Computed values

With PBEsol, we obtain for gallium aluminum phosphide (Ga$_2$AlP$_3$) in P3m1, no. 156 an electron effective mass of 0.37 m_e.

Calculations on calcium iron antimonide (CaFeSb$_2$) in P4/nmm, no. 129 (under 3 GPa) with optB86b-vdW+SOC yield a theoretical band gap of 0.00 eV.